Calculated properties

r2SCAN gives orthorhombic Hg2 Pb1 Se1 Te3 Zn1 (Pmm2) (remark: doubtful: the gap is so narrow that the bands may be inverted) an electron effective mass of 0.14 mₑ.
HLE16 gives tetragonal O8 Sb1 V1 Y2 (I-4m2) (remark: doubtful) an electron effective mass of 1.66 mₑ.